Simulation summary

hydroxylated (-111) facet of m-HfO2 bearing 2.3 terminal and 2.3 bridging OH groups plus 2.3 adsorbed H2O per nm², O atom (bonded to H and C; donating an H bond to O) of intact adsorbed acetic acid, adsorbate coverage of 0.76 per nm²
functional: PBEsol ΔSCF on r2SCAN+rVV10 geometries
remark: its lab check passed, but had no case like this; at best metastable, as a reacted form is lower
core-level O 1s binding energy (from the vacuum level of the adsorbate-free surface, calibrated to one measured line): 538.03 eV
core-level O 1s binding-energy shift (relative to the substrate's own line): 3.15 eV